First-principles data

Compound	Symmetry	Method	Remark	Alloy formation enthalpy from the P-1 parent compounds SiAsS and SnAsS [meV atom⁻¹]
SnSi3As4S4	P1	vdW-DF2	doubtful: the cell and its end members may not have kept one structure	10.02